Compound, System, Method, Remark, Result
H3O⁺-promoted hydrolysis of the Ge–H bond of GeH3-H in aqueous acid, "3 extra explicit H2O, [etchant] = 1 M, direct route, no adduct", PBE0-D3(BJ)/SMD//B3LYP-D4, this method missed its lab check; ωB97M-V's barriers for Ge and SiGe are far above those from measured etch rates, "ΔG‡(25 °C, largest rise from reactants or any earlier minimum) 139.3 kJ/mol; log10 of the reaction rate per bond in 1/s from the Eyring equation at 25 °C with 1 M etchant -11.6"
oxidation of the Si-Si linkage in Si(OH)3-Si(SiH3)3 (a molecular model of silicon) in aqueous media with H2O2 as the oxidant, "extra explicit H2O: 3, etchant: 1 mol/L, path: alternative to lowest found, mechanism: multistep oxidation", ωB97M-V/C-PCM//B3LYP-D4, this method missed its lab check, "ΔG‡(25 °C, largest rise from reactants or any earlier minimum) 95.5 kJ/mol"
the aqueous cleavage of the Ge-Ge bond of Ge(OH)3-GeH3 (a cluster model of germanium) by HF2⁻ with NH4⁺, "3 further explicit waters, etchant at 1 mol/L, its parts already together, associative path", LC-ωPBE-D3(BJ)/SMD//B3LYP-D4, this method missed its lab check; ωB97M-V's barriers for Ge and SiGe are far above those from measured etch rates, "ΔG‡(25 °C, largest rise from reactants or any earlier minimum) 163.0 kJ/mol; common logarithm of the transition-state theory (TST) rate per bond per second with 1 molar pre-associated etchant at 25 °C -15.8"
"Si–Ge bond-breaking reaction in the etching of SiGe by aqueous HF2⁻ with NH4⁺, modeled by the Si(OH)3-GeH3 cluster", "associative mechanism, 3 additional explicit waters, preformed etchant complex at 1 mol/L", ωB97M-V/C-PCM//B3LYP-D4, this method missed its lab check; ωB97M-V's barriers for Ge and SiGe are far above those from measured etch rates, "ΔG‡(25 °C, largest rise from reactants or any earlier minimum) 49.3 kJ/mol; common logarithm of the transition-state theory (TST) rate per bond per second with 1 molar pre-associated etchant at 25 °C 4.2"
Hf-O bond cleavage in the Hf(OH)3-OZr(OH)3 cluster model of doped or mixed HfO2 by H3PO4 in aqueous solution, "1 M etchant, 3 extra explicit solvent waters, competing path to the lowest found, bond from metal to incoming group forms first", ωB97M-V/SMD//B3LYP-D4, "this method missed its lab check; a structure keeps a stray imaginary mode; the metal has fewer neighbors than in many solids, so may react far more easily than its film; the metal may hold too few waters; ωB97M-V's barriers on metals are below measured ones; forms with a further bridge, which can be much lower, were left out", "ΔG‡(25 °C, largest rise from reactants or any earlier minimum) 59.0 kJ/mol"
oxidation of the Si-H bond of SiH(GeH3)2-H (SiGe cluster model) by H2O2(aq) with HF(aq), "3 extra explicit H2O, preassociated etchant at 1 mol/L, multistep oxidation", r2SCAN-D4/SMD//B3LYP-D4, this method missed its lab check, "ΔG‡(25 °C, largest rise from reactants or any earlier minimum) 129.7 kJ/mol; common logarithm of the transition-state theory (TST) rate per bond per second with 1 molar pre-associated etchant at 25 °C -9.9"
aqueous Si-O scission with HF2⁻ as the etching species (SiF3-OSiH3 cluster for SiO2), "second alternative to the lowest reaction path found, via an associative mechanism, 4 extra explicit waters, c(etchant) = 1 mol/L", PBE0-D3(BJ)/SMD//B3LYP-D4, "this method missed its lab check; rough, as a constrained structure stands in for a saddle", "ΔG‡(25 °C, largest rise from reactants or any earlier minimum) 36.4 kJ/mol"
Si-O bond breaking by aqueous F⁻ etchant in the SiF3-OZr(OH)3 cluster model of Zr silicate, "plus 3 explicit H2O, etchant conc. 1 M, proceeding associatively on a path other than the lowest found", LC-ωPBE-D3(BJ)/SMD//B3LYP-D4, "this method missed its lab check; the metal has fewer neighbors than in many solids, so may react far more easily than its film; the metal may hold too few waters; forms with a further bridge, which can be much lower, were left out", "ΔG‡(25 °C, largest rise from reactants or any earlier minimum) 45.5 kJ/mol"
the aqueous cleavage of the Si-Si bond of SiH2(NH2)-SiH3 (a cluster model of silicon-rich nitride) by HF2⁻, "3 further explicit waters, etchant at 1 mol/L, associative path", r2SCAN-D4/SMD//B3LYP-D4, this method missed its lab check, "ΔG‡(25 °C, largest rise from reactants or any earlier minimum) 35.3 kJ/mol; log10 of the reaction rate per bond in 1/s from the Eyring equation at 25 °C with 1 M etchant 6.6"
the aqueous cleavage of the Si-H bond of SiH2(GeH3)-H (a cluster model of SiGe) by HF2⁻ with NH4⁺, "3 further explicit waters, etchant at 1 mol/L, its parts already together, associative path", ωB97M-V/C-PCM//B3LYP-D4, this method missed its lab check, "ΔG‡(25 °C, largest rise from reactants or any earlier minimum) 79.9 kJ/mol; common logarithm of the transition-state theory (TST) rate per bond per second with 1 molar pre-associated etchant at 25 °C -1.2"
Si–C cleavage reaction Si(OH)2F–CH3 + F⁻ + NH4⁺ in water (cluster model of low-k OSG), "associative mechanism, 3 additional explicit waters, preformed etchant complex at 1 mol/L", LC-ωPBE-D3(BJ)/SMD//B3LYP-D4, this method missed its lab check, "ΔG‡(25 °C, largest rise from reactants or any earlier minimum) 180.6 kJ/mol; common logarithm of the transition-state theory (TST) rate per bond per second with 1 molar pre-associated etchant at 25 °C -18.8"
H3PO4-mediated Si–N bond breaking with H3O⁺ participation in the Si(NHSiH3)2F-NHSiH3 cluster model of SiN_x in aqueous media, "associative mechanism, 3 additional explicit waters, preformed etchant complex at 1 mol/L", PBE0-D3(BJ)/SMD//B3LYP-D4, this method missed its lab check; ωB97M-V's Si-N barriers are far below those from measured etch rates, "ΔG‡(25 °C, largest rise from reactants or any earlier minimum) 30.6 kJ/mol; common logarithm of the transition-state theory (TST) rate per bond per second with 1 molar pre-associated etchant at 25 °C 7.4"